Computed values

Q: What does LDA give for a (010) slab of Y<sub>6</sub>PSe<sub>3</sub>S<sub>2</sub> [C2/m, no. 12] (17.7-Å-thick slab) (remark: doubtful: it includes the strain energy of another functional's geometry)?
A: The surface energy is 1.23 J/m2.

Task: estimate the PBEsol result for a (100) slab of LaYO<sub>2</sub>Te [I4mm, no. 107] (4.0-Å-thick slab).
Answer: surface energy 0.77 J/m2

Q: What does PET-OMat-S (machine-learned potential) give for a (010) slab of Ti<sub>2</sub>NbMo<sub>3</sub> [Amm2, no. 38] (8.7-Å-thick slab)?
A: The surface energy is 2.22 J/m2.

Task: estimate the PBEsol result for a (10-10) slab of Sc<sub>2</sub>ZrO [P6<sub>3</sub>/mmc, no. 194] (5.4-Å-thick slab).
Answer: surface energy 1.63 J/m2

Task: estimate the r2SCAN result for the (110) surface of CaV3O8 [C2/m] (14.0 Å film).
Answer: surface energy 1.05 J/m2

Q: What does r2SCAN+SOC give for a (100) slab of In<sub>2</sub>AlAs<sub>2</sub>Sb [I-4m2, no. 119] (8.6-Å-thick slab) (remark: doubtful: it includes the strain energy of another functional's geometry)?
A: The surface energy is 0.55 J/m2.

Task: estimate the LDA result for a (101) slab of HfVAu<sub>4</sub> [P4/mmm, no. 123] (12.8-Å-thick slab) (remark: doubtful: it includes the strain energy of another functional's geometry).
Answer: surface energy 2.43 J/m2

Task: estimate the HSE06 result for a (10-10) slab of AuPd<sub>2</sub>InSn<sub>2</sub> [P-3m1, no. 164] (15.9-Å-thick slab) (remark: doubtful: it includes the strain energy of another functional's geometry).
Answer: surface energy 0.37 J/m2

Q: What does PET-OMat-S (machine-learned potential) give for a (010) slab of Mg<sub>2</sub>ScSn<sub>3</sub> [Cmmm, no. 65] (14.3-Å-thick slab)?
A: The surface energy is 0.47 J/m2.

Q: What does LDA+U+SOC give for a (001) slab of rock-salt NdP (5.8-Å-thick slab) (remark: doubtful: it includes the strain energy of another functional's geometry)?
A: The surface energy is 0.85 J/m2.

Q: What does HSE12s give for the (110) surface of Rb2LaOsO6 [Fm-3m] (6.0 Å film) (remark: doubtful: it includes the strain energy of another functional's geometry)?
A: The surface energy is 0.68 J/m2.

Q: What does HSE06 give for the (100) surface of BaAl2S4 [P4/nbm] (11.5 Å film)?
A: The surface energy is 0.23 J/m2.